First-principles data

| Crystal | System | Functional | Remark | Ionization energy [eV] |
|---|---|---|---|---|
| Ga2TeSe | 2D sheet, two layers, turned 180°, Se over a hollow | rev-vdW-DF2 | doubtful | 5.0 |
| cadmium dibromide | 2D sheet | r2SCAN+D3(BJ) | - | 7.6 |
| HfSSe | sheet, two layers, turned 180°, Se over Hf | PBE0@PBE | - | 6.6 |
| Ag2BrI | sheet | r2SCAN+D3(BJ) | doubtful | 6.3 |
| NiO2 | sheet, two layers, turned 180°, O over Ni | HISS | - | 10.5 |
| chromium thiochloride | 2D sheet | TM | doubtful | 6.6 |
| SrH2S2 | 2D sheet, two layers, parallel, H over Sr | rVV10 | - | 5.3 |
| Sb2SSe2 | 2D sheet, two layers, parallel, Se over S | rev-vdW-DF2 | - | 5.5 |
| GaTeSiAs | 2D sheet, two layers, turned 180°, Te over Si | r2SCAN+D3(BJ) | doubtful | 5.5 |
| Po3Bi2 | 2D sheet, two layers, turned 180°, Po over Po | TM | - | 4.6 |
| PbAt2 | sheet, two layers, turned 180°, At over At | TPSS | - | 5.7 |
| lutetium oxide bromide | 2D sheet, two layers, parallel, Br over O | r2SCAN+D4 | - | 7.4 |
| Bi2Pb2S5 | 2D sheet, two layers, parallel, S over Bi | sX-LDA | doubtful: the run may have ended in a false, metastable or unconverged electronic or spin state | 6.6 |
| ZnSnS2 | 2D sheet | DFT (PBEsol) | doubtful | 4.3 |
| Mg2Ga2S5 | sheet, two layers, parallel, S over Ga | HSE06+D3 | - | 6.1 |
| Te2Se | 2D sheet, two layers, parallel, Te over Se | HSE12s | doubtful | 5.9 |
| SnAt2 | sheet | rVV10 | - | 5.6 |
| GeSb2Se4 | 2D sheet | DFT-LDA | doubtful | 5.8 |
| Mn2Ga2Se5 | sheet, two layers, turned 180°, Se over a deeper Se | HSE06 hybrid DFT | - | 4.5 |
| In2SeS | 2D sheet | rev-vdW-DF2 | doubtful | 6.3 |
| WSTe | 2D sheet | HSE06@PBE | doubtful | 4.5 |
| boron monoselenide | 2D sheet | DFT-LDA | - | 5.8 |
| LaFI2 | 2D sheet | rev-vdW-DF2 | - | 6.6 |
| VSe2H | 2D sheet, two layers, turned 180°, Se over Se | HISS | - | 6.2 |